First-principles data

TmCrO<sub>4</sub> (No. 98)
functional: r2SCAN+U and HSE06
high-frequency dielectric constant: 4.13
ε<sub>ion</sub>: 10.1
refractive index (RI): 2.03
double refraction: 0.223
reflectance in the transparent region below the gap: 0.116
electronic part of the polarisability (α<sub>el</sub>): 9.25 Å³ per formula unit

BaNb<sub>2</sub>O<sub>3</sub>(AsO<sub>4</sub>)<sub>2</sub> (No. 166), holes
functional: r2SCAN with spin–orbit coupling
600 K Seebeck coefficient when doped to 1e+18 carriers per cubic centimeter: 810 μV K⁻¹
600 K Seebeck coefficient when doped to 1e+19 carriers per cubic centimeter: 612 μV K⁻¹
600 K Seebeck coefficient when doped to 1e+20 carriers per cubic centimeter: 414 μV K⁻¹
600 K Seebeck coefficient when doped to 1e+21 carriers per cubic centimeter: 213 μV K⁻¹

NaTmGeO4 (Pnma)
functional: r2SCAN
position of the strongest Raman peak: 794 cm^-1
percentage contribution of the strongest mode to the total integrated Raman intensity: 32
scattering efficiency per unit path length and solid angle of the strongest Raman peak: 78 ×10⁻⁹ per cm per sr
differential Raman cross section per unit volume summed over all lines: 250 ×10⁻⁹ per cm per sr
orientationally averaged clamped-ion permittivity: 3.07

AgNiGaF<sub>6</sub> (No. 163), 600 K
functional: r2SCAN+U
heat-carrier mean free path (median): 3.0 nm
median v<sub>g</sub> (heat carriers): 1.8 km s⁻¹
median lifetime of the phonons responsible for heat conduction: 1.7 ps